Within LAK ΔSCF on r2SCAN geometries, a Ga atom (neighbours O at 1.85, 1.88, 1.94 and 1.95 Å; H at 1.77 Å; nearest metal Ga at 2.93 Å; 1.77 Å from the defect) at interstitial H (charge -1; as H on metal; nearest metals Ga at 1.8 Å, In at 2.1 Å, In at 2.3 Å, In at 3.0 Å and Ga at 3.3 Å) in amorphous In-Ga oxide (In:Ga = 1:1) (remark: not checked against measurements; a learned potential made the glass; usually not the lowest form at this charge; without the cell's charged background, about 0.2 eV higher per unit of positive charge) is found to have a Ga 2p chemical shift in binding energy, referenced to the average of all Ga sites in the defect-free film of -0.47 eV.
A pair made of B replacing Ga and an As vacancy (B(Ga)–V(As)) in zinc-blende GaAs (charge +3, atom: Ga with 3 As at 2.39 Å, 3.0 Å from the defect) was studied in PBEsol ΔSCF on r2SCAN geometries (remark: such values missed their lab check, which had only other elements; one k-point can split like atoms by about 0.3 eV; less sure, as charge may have moved towards the hole), where its Ga 2p core-level shift relative to the perfect crystal equals 1.07 eV.
A Ga atom (bonded to 3 N at 1.86 to 1.87 Å; 2.4 Å from the defect's centre; 6.0 Å into the GaN from the interface at the Ga face (0001) of GaN) at an N vacancy (charge +3; 6.2 Å into the GaN from the interface at the N face (000-1) of GaN) in a stack of pseudomorphic Al0.25Ga0.75N on GaN(0001) was studied in PBEsol ΔSCF on HSE06 geometries (remark: atoms' shifts narrowly missed their lab check; one small model of the interface; the alloy is an ordered stand-in; a final state kept from drawing electrons into an empty level), where its Ga 2p chemical shift relative to the same atom in the absence of the defect equals 1.70 eV, its contribution of initial-state effects to the gallium 2p XPS shift compared with the same atom without the defect equals 1.93 eV and its contribution of final-state screening to the gallium 2p XPS shift compared with the same atom without the defect equals -0.23 eV.
A Ga atom (bonded to 2 O at 1.84 to 1.85 Å and 2 As at 2.42 to 2.46 Å; 1.9 Å from the defect's centre; 0.9 Å into the In0.5Ga0.5As from the interface) at an O vacancy (charge +2; at the interface) in a stack of Al2O3 on the cation-terminated In0.5Ga0.5As(001) surface was studied in PBEsol ΔSCF on HSE06 geometries (remark: atoms' shifts narrowly missed their lab check; one small model of the interface; the alloy is an ordered stand-in), where its Ga 2p core-level shift relative to the mean binding energy inside defect-free In0.5Ga0.5As equals -0.04 eV, its initial-state component of the Ga 2p binding-energy shift, referenced to the average peak position inside the pristine In0.5Ga0.5As equals -0.60 eV and its final-state contribution to the Ga 2p binding-energy shift relative to the mean line inside defect-free In0.5Ga0.5As equals 0.56 eV.
A Ga atom (with a share of the trapped electrons; neighbours O at 1.89, 1.91 and 1.96 Å; nearest metal Ga at 2.50 Å; 1.57 Å from the defect) at an O vacancy (charge 0; the missing O was bonded to 3 Ga; nearest metals Ga at 1.6 Å, Ga at 1.6 Å, Ga at 2.9 Å, Zn at 3.7 Å and Ga at 3.7 Å) in a-GaZnO (Ga:Zn = 5:1) was studied in r2SCAN ΔSCF (remark: not checked against measurements; a learned potential made the glass), where its Ga 2p chemical shift in binding energy, referenced to the average of all Ga sites in the defect-free film equals -0.90 eV.
Within r2SCAN ΔSCF, a Ga atom (with a share of the trapped electrons; neighbours O at 1.82, 1.88 and 1.97 Å; nearest metal Ga at 2.44 Å; 1.87 Å from the defect) at an O vacancy (charge 0; the missing O was bonded to 2 Ga and 1 Zn; nearest metals Ga at 1.6 Å, Ga at 1.9 Å, Zn at 2.6 Å, Ga at 3.0 Å and Ga at 3.1 Å) in amorphous phase of In-Ga-Zn-O with 1:2:1 cation stoichiometry (remark: not checked against measurements; a learned potential made the glass) is found to have a Ga 2p chemical shift in binding energy, referenced to the average of all Ga sites in the defect-free film of -0.21 eV.
Within r2SCAN ΔSCF on HSE06 geometries, a Ga atom (bonded to 3 O at 1.86 to 1.92 Å and 1 N at 1.87 Å; bonded to the added N; 0.6 Å into the amorphous InGaZn4O7 from the interface) at an O vacancy with added N (charge -1; 0.9 Å into the amorphous InGaZn4O7 from the interface) in a stack of a-HfO2 on a-InGaZn4O7 (remark: atoms' shifts narrowly missed their lab check; one small model of the interface) is found to have a core-level shift (CLS) of Ga 2p from its mean binding energy inside the pristine (defect-free) amorphous InGaZn4O7 of -0.68 eV.
A Ga atom (bonded to 2 N at 1.95 to 1.98 Å and 1 Si at 2.44 Å; 2.3 Å from the defect's centre; 0.3 Å into the GaN from the interface at the Ga face (0001) of GaN) at an N vacancy (charge +1; 1.3 Å into the GaN from the interface at the Ga face (0001) of GaN) in a stack of SiO2 on the polar faces of GaN was studied in HSE06 ΔSCF (remark: atoms' shifts narrowly missed their lab check; one small model of the interface; atoms move off their sites), where its Ga 2p chemical shift relative to the same atom in the absence of the defect equals 1.02 eV.
Within HSE06 ΔSCF, a Ga atom (bonded to 3 N at 1.96 to 2.09 Å and 1 Ga at 2.65 Å; 1.8 Å from the defect's centre; 6.2 Å into the GaN from the interface at the Ga face (0001) of GaN) at an N vacancy (charge -1; 6.0 Å into the GaN from the interface at the N face (000-1) of GaN) in a stack of GaN capped with Si3N4 on its polar surfaces (remark: atoms' shifts narrowly missed their lab check; one small model of the interface) is found to have a Ga 2p core-level shift relative to the mean binding energy inside defect-free GaN of -0.81 eV.
Within LAK ΔSCF on r2SCAN geometries, a Ga atom (neighbours O at 1.80, 1.84 and 1.91 Å; H at 1.60 Å; nearest metal Zn at 2.72 Å; 1.6 Å from the defect) at an O vacancy holding two H (charge 0; as two H on metals; the missing O was bonded to 2 Ga and 1 Zn; nearest metals Ga at 1.8 Å, Ga at 1.9 Å, Zn at 2.5 Å, Ga at 2.6 Å and Zn at 3.2 Å) in amorphous In-Ga-Zn oxide (In:Ga:Zn = 1:3:6) (remark: not checked against measurements; a learned potential made the glass) is found to have a Ga 2p chemical shift in binding energy, referenced to the average of all Ga sites in the defect-free film of 0.45 eV.
Within HSE06 ΔSCF on r2SCAN geometries, a Ga atom (neighbours O at 1.98, 2.01, 2.03, 2.07 and 2.32 Å; H at 1.59 Å; nearest metal In at 3.20 Å; 1.59 Å from the defect) at interstitial H (charge -1; as H on metal; nearest metals Ga at 1.6 Å, Ga at 2.9 Å, In at 3.0 Å, Zn at 3.5 Å and Ga at 3.5 Å) in amorphous phase of In-Ga-Zn-O with 3:2:1 cation stoichiometry (remark: not checked against measurements; a learned potential made the glass; usually not the lowest form at this charge; without the cell's charged background, about 0.2 eV higher per unit of positive charge) is found to have a Ga 2p chemical shift in binding energy, referenced to the average of all Ga sites in the defect-free film of -0.48 eV.
A Ga atom (with a share of the trapped electrons; neighbours O at 1.89, 1.89 and 1.95 Å; nearest metal Ga at 2.64 Å; 1.67 Å from the defect) at an O vacancy (charge 0; the missing O was bonded to 3 Ga; nearest metals Ga at 1.6 Å, Ga at 1.7 Å, Ga at 2.4 Å, Zn at 3.0 Å and Zn at 3.4 Å) in a-GaZnO (Ga:Zn = 1:1) was studied in LAK ΔSCF on r2SCAN geometries (remark: not checked against measurements; a learned potential made the glass), where its Ga 2p chemical shift in binding energy, referenced to the average of all Ga sites in the defect-free film equals -0.22 eV.
Hg on Ga's site in zinc-blende GaP in F-43m (charge -1, atom: Ga with 4 P at 2.32 to 2.37 Å, 3.9 Å from the defect) was studied in r2SCAN ΔSCF (remark: such values missed their lab check, which had only other elements; one k-point can split like atoms by about 0.3 eV), where its Ga 2p core-level shift relative to the perfect crystal equals -0.35 eV, its initial-state contribution to the Ga 2p core-level shift relative to the perfect crystal equals -0.34 eV and its final-state contribution to the Ga 2p core-level shift relative to the perfect crystal equals -0.01 eV.
Within LAK ΔSCF on r2SCAN geometries, a Ga atom (neighbours O at 1.84, 1.88, 1.95 and 1.97 Å; H at 1.80 Å; nearest metal Ga at 2.76 Å; 1.8 Å from the defect) at interstitial H (charge -1; as H on metal; nearest metals Ga at 1.8 Å, In at 2.0 Å, In at 2.1 Å, Ga at 3.0 Å and Ga at 3.6 Å) in a-InGaO (In:Ga = 1:2) (remark: not checked against measurements; a learned potential made the glass; usually not the lowest form at this charge; without the cell's charged background, about 0.2 eV higher per unit of positive charge) is found to have a Ga 2p chemical shift in binding energy, referenced to the average of all Ga sites in the defect-free film of 0.04 eV.
Within LAK ΔSCF on r2SCAN geometries, a metal with a share of the trapped electrons at an O vacancy (charge 0) in amorphous phase of In-Ga-Zn-O with 1:1:4 cation stoichiometry (remark: not checked against measurements; a learned potential made the glass; some sites include a lasting rearrangement of the glass) is found to have a Ga 2p core-level shift (CLS) averaged over 12 Ga sites and referenced to the mean Ga binding energy in the defect-free film of -0.31 eV, a min. ΔBE(Ga 2p) (12 Ga sites, vs. mean Ga BE of the defect-free film) of -0.66 eV, a Ga 2p core-level binding energy shift relative to the Ga average in the defect-free film (maximum over 12 sites where the atom is Ga) of -0.01 eV and a 1-standard-deviation spread of the Ga 2p XPS chemical shift over the 12 sites at which that atom is gallium of 0.17 eV.
Within HSE06 ΔSCF on r2SCAN geometries, a Ga atom (with a share of the trapped electrons; neighbours O at 1.89, 1.95 and 1.95 Å; nearest metal In at 2.66 Å; 1.56 Å from the defect) at an O vacancy holding one H (charge -1; as H on metal; the missing O was bonded to 1 In, 1 Ga and 1 Zn; nearest metals Ga at 1.6 Å, In at 1.9 Å, Zn at 1.9 Å, Ga at 3.2 Å and In at 3.5 Å) in amorphous phase of InGaZnO4 (3 K/ps quench) (remark: not checked against measurements; a learned potential made the glass; metals trap two of the electrons, and in HSE06 such forms are almost never as stable as charge +1; includes a lasting rearrangement of the glass; without the cell's charged background, about 0.2 eV higher per unit of positive charge) is found to have a Ga 2p chemical shift in binding energy, referenced to the average of all Ga sites in the defect-free film of -0.16 eV.
Within HSE06 ΔSCF, a Ga atom (bonded to 4 N at 1.91 to 2.05 Å; 3.2 Å from the defect's centre; 4.3 Å into the GaN from the interface at the N face (000-1) of GaN) at a Ga vacancy (charge +3; 4.2 Å into the GaN from the interface at the N face (000-1) of GaN) in a stack of Al2O3 on (0001) GaN (remark: atoms' shifts narrowly missed their lab check; one small model of the interface; the glass has partly ordered; atoms move off their sites; not converged with the cell's size) is found to have a Ga 2p core-level shift relative to the mean binding energy inside defect-free GaN of 0.87 eV.
A Ga atom (with a share of the trapped electrons; neighbours O at 1.79, 1.99 and 2.15 Å; nearest metal In at 2.63 Å; 1.9 Å from the defect) at an O vacancy holding one H (charge -1; as H on metal; the missing O was bonded to 1 In and 2 Ga; nearest metals In at 1.7 Å, Ga at 1.9 Å, Ga at 1.9 Å, Ga at 3.2 Å and Ga at 3.6 Å) in amorphous phase of In-Ga-Zn-O with 1:4:1 cation stoichiometry was studied in LAK ΔSCF on r2SCAN geometries (remark: not checked against measurements; a learned potential made the glass; metals trap two of the electrons, and in HSE06 such forms are almost never as stable as charge +1; without the cell's charged background, about 0.2 eV higher per unit of positive charge), where its Ga 2p chemical shift in binding energy, referenced to the average of all Ga sites in the defect-free film equals -0.60 eV.
Within PBEsol ΔSCF on r2SCAN geometries, a pair made of Si replacing Sb and a Sb vacancy (Si(Sb)–V(Sb)) in zinc-blende GaSb (charge 0, atom: Ga with 1 Si at 2.39 Å and 2 Sb at 2.64 Å, 2.4 Å from the defect) (remark: such values missed their lab check, which had only other elements; one k-point can split like atoms by about 0.3 eV; less sure, as charge may have moved towards the hole) is found to have a Ga 2p core-level shift relative to the perfect crystal of 0.18 eV.
Within r2SCAN ΔSCF, a Ga atom (neighbours O at 1.88, 1.90 and 1.90 Å; H at 1.53 Å; nearest metal Ga at 3.06 Å; 1.53 Å from the defect) at interstitial H (charge -1; as H on metal; nearest metals Ga at 1.5 Å, Ga at 2.4 Å, Ga at 2.8 Å, Ga at 3.1 Å and Ga at 3.3 Å) in amorphous phase of In-Ga-Zn-O with 2:3:1 cation stoichiometry (remark: not checked against measurements; a learned potential made the glass; usually not the lowest form at this charge; includes a lasting rearrangement of the glass; without the cell's charged background, about 0.2 eV higher per unit of positive charge) is found to have a Ga 2p chemical shift in binding energy, referenced to the average of all Ga sites in the defect-free film of -0.02 eV.
Within LAK ΔSCF on r2SCAN geometries, a Ga atom (with a share of the trapped electrons; neighbours O at 1.86, 1.90, 2.04 and 2.17 Å; nearest metal In at 2.71 Å; 1.86 Å from the defect) at an O vacancy with one H 2.8 Å away (charge -1; as H on metal; the missing O was bonded to 2 In and 2 Ga; the metals nearest to the vacant site are In at 1.8 Å, Ga at 1.9 Å, In at 2.2 Å, Ga at 2.5 Å and Ga at 3.6 Å) in amorphous In-Ga oxide (In:Ga = 2:1) (remark: not checked against measurements; a learned potential made the glass; metals trap two of the electrons, and in HSE06 such forms are almost never as stable as charge +1; includes a lasting rearrangement of the glass; without the cell's charged background, about 0.2 eV higher per unit of positive charge) is found to have a Ga 2p chemical shift in binding energy, referenced to the average of all Ga sites in the defect-free film of -0.52 eV.
Within HSE06 ΔSCF, a Ga atom (bonded to 5 O at 1.88 to 2.02 Å; bonded to the added O; 0.3 Å into the amorphous InGaZn4O7 from the interface) at interstitial O (charge -2; 0.6 Å into the amorphous Al2O3 from the interface) in a stack of a-Al2O3 on a-InGaZn4O7 (remark: atoms' shifts narrowly missed their lab check; one small model of the interface; includes a wider rearrangement of the stack) is found to have a Ga 2p chemical shift relative to the same atom in the absence of the defect of -1.10 eV.
Within r2SCAN ΔSCF, a Ga atom (with a share of the trapped electrons; neighbours O at 1.85, 1.90 and 1.94 Å; nearest metal Ga at 2.67 Å; 1.68 Å from the defect) at an O vacancy (charge 0; the missing O was bonded to 2 Ga and 1 Zn; nearest metals Ga at 1.5 Å, Ga at 1.7 Å, Zn at 2.1 Å, Ga at 3.2 Å and In at 3.5 Å) in amorphous phase of In-Ga-Zn-O with 10:1:1 cation stoichiometry (remark: not checked against measurements; a learned potential made the glass; it may ionize in a larger cell) is found to have a Ga 2p chemical shift in binding energy, referenced to the average of all Ga sites in the defect-free film of -0.70 eV.
A Ga atom (neighbours O at 1.81, 1.84, 1.89 and 1.96 Å; nearest metal Zn at 2.78 Å; 2.93 Å from the defect) at interstitial H (charge +1; as a hydroxyl; nearest metals Ga at 2.4 Å, Zn at 2.5 Å, Zn at 2.6 Å, Zn at 2.8 Å and Ga at 2.9 Å) in a-GaZnO (Ga:Zn = 1:2) was studied in r2SCAN ΔSCF (remark: not checked against measurements; a learned potential made the glass; includes a lasting rearrangement of the glass; without the cell's charged background, about 0.2 eV higher per unit of positive charge), where its Ga 2p chemical shift in binding energy, referenced to the average of all Ga sites in the defect-free film equals 0.50 eV.
Within r2SCAN ΔSCF on HSE06 geometries, a Ga atom (bonded to 4 N at 1.92 to 1.95 Å; 2.2 Å from the defect's centre; 6.0 Å into the Al0.25Ga0.75N from the interface at the metal face (0001) of Al0.25Ga0.75N) at interstitial H (charge +1; 3.9 Å into the Al0.25Ga0.75N from the interface at the metal face (0001) of Al0.25Ga0.75N) in a stack of Si3N4 on the polar faces of Al0.25Ga0.75N (remark: atoms' shifts narrowly missed their lab check; one small model of the interface) is found to have a Ga 2p core-level shift relative to the mean binding energy inside defect-free Al0.25Ga0.75N of 0.44 eV.
Within r2SCAN ΔSCF, a metal with a share of the trapped electrons at an O vacancy (charge 0) in amorphous phase of In-Ga-Zn-O with 3:1:1 cation stoichiometry (remark: not checked against measurements; a learned potential made the glass; some sites may ionize in a larger cell; some sites include a lasting rearrangement of the glass) is found to have a Ga 2p core-level shift (CLS) averaged over 11 Ga sites and referenced to the mean Ga binding energy in the defect-free film of -0.24 eV, a min. ΔBE(Ga 2p) (11 Ga sites, vs. mean Ga BE of the defect-free film) of -0.66 eV, a Ga 2p core-level binding energy shift relative to the Ga average in the defect-free film (maximum over 11 sites where the atom is Ga) of 0.42 eV, a 1-standard-deviation spread of the Ga 2p XPS chemical shift over the 11 sites at which that atom is gallium of 0.34 eV, a ΔEB(Ga 2p) relative to the Ga average in the defect-free film (mean of the 7 sites coordinated to 3 O) of -0.38 eV and a ΔEB(Ga 2p) relative to the Ga average in the defect-free film (mean of the 4 sites coordinated to 4 O) of 0.01 eV.
Within HSE06 ΔSCF on r2SCAN geometries, the metal atom (of those within 4 Å) whose 1s level changes most at interstitial H (charge +1) in amorphous phase of In-Ga-Zn-O with 1:3:2 cation stoichiometry (remark: not checked against measurements; a learned potential made the glass; without the cell's charged background, about 0.2 eV higher per unit of positive charge; some sites include a lasting rearrangement of the glass) is found to have a Ga 2p core-level shift (CLS) averaged over 15 Ga sites and referenced to the mean Ga binding energy in the defect-free film of 0.41 eV, a min. ΔBE(Ga 2p) (15 Ga sites, vs. mean Ga BE of the defect-free film) of -0.04 eV, a Ga 2p core-level binding energy shift relative to the Ga average in the defect-free film (maximum over 15 sites where the atom is Ga) of 0.77 eV, an In 3d core-level shift (CLS) averaged over 5 In sites and referenced to the mean In binding energy in the defect-free film of 0.22 eV, a min. ΔBE(In 3d) (5 In sites, vs. mean In BE of the defect-free film) of -0.10 eV and an In 3d core-level binding energy shift relative to the In average in the defect-free film (maximum over 5 sites where the atom is In) of 0.45 eV.
A Ga atom (bonded to 6 O at 1.88 to 2.11 Å; bonded to the added O; 5.4 Å into the amorphous InGaZnO4 from the interface) at interstitial O (charge -2; 6.4 Å into the amorphous InGaZnO4 from the interface) in a stack of a-Al2O3 on a-InGaZnO4 was studied in r2SCAN ΔSCF on HSE06 geometries (remark: atoms' shifts narrowly missed their lab check; one small model of the interface; includes a wider rearrangement of the stack), where its Ga 2p chemical shift relative to the same atom in the absence of the defect equals -0.80 eV.
A Ga atom (with a share of the trapped electrons; neighbours O at 1.88, 1.91 and 2.04 Å; nearest metal Zn at 2.37 Å; 5.64 Å from the defect) at interstitial H (charge -1; as a hydroxyl; nearest metals Ga at 2.4 Å, Ga at 2.4 Å, Ga at 2.6 Å, Ga at 2.9 Å and Ga at 3.0 Å) in a-GaZnO (Ga:Zn = 2:1) was studied in HSE06 ΔSCF on r2SCAN geometries (remark: not checked against measurements; a learned potential made the glass; metals trap two of the electrons; includes a lasting rearrangement of the glass; without the cell's charged background, about 0.2 eV higher per unit of positive charge), where its Ga 2p chemical shift in binding energy, referenced to the average of all Ga sites in the defect-free film equals -0.71 eV.
Within PBEsol ΔSCF on r2SCAN geometries, a pair made of Cl replacing C and Ga replacing Si (Cl(C)–Ga(Si)) in 4H-SiC (4H polytype, charge +2, on the C site with 4 Si at 1.89 Å and the Si site with 4 C at 1.89 to 1.90 Å, atom: Ga with 3 C at 1.93 Å and 1 Cl at 2.37 Å, part of the defect) (remark: such values missed their lab check, which had only other elements) is found to have a ΔEB(Ga 2p) relative to Ga_Si (q = -1) of 1.97 eV.
A Ga atom (with a share of the trapped electrons; neighbours O at 1.90, 1.91, 1.93 and 2.21 Å; nearest metal Ga at 2.48 Å; 1.76 Å from the defect) at an O vacancy with one H 2.6 Å away (charge -1; as H on metal; the missing O was bonded to 4 Ga; the metals nearest to the vacant site are Ga at 1.5 Å, Ga at 1.8 Å, Ga at 2.3 Å, Ga at 2.3 Å and Ga at 3.3 Å) in Ga2O3 (amorphous) was studied in HSE06 ΔSCF on r2SCAN geometries (remark: not checked against measurements; a learned potential made the glass; metals trap two of the electrons; without the cell's charged background, about 0.2 eV higher per unit of positive charge), where its Ga 2p chemical shift in binding energy, referenced to the average of all Ga sites in the defect-free film equals -0.71 eV.
A Ga atom (bonded to 3 O at 1.83 to 1.90 Å and 1 N at 1.91 Å; bonded to the added N; 0.4 Å into the amorphous In3GaZn2O8 from the interface) at an O vacancy with added NH (charge 0; 1.1 Å into the amorphous In3GaZn2O8 from the interface) in a stack of amorphous Al2O3 on amorphous In3GaZn2O8 was studied in r2SCAN ΔSCF on HSE06 geometries (remark: atoms' shifts narrowly missed their lab check; one small model of the interface), where its core-level shift (CLS) of Ga 2p from its mean binding energy inside the pristine (defect-free) amorphous In3GaZn2O8 equals -0.29 eV.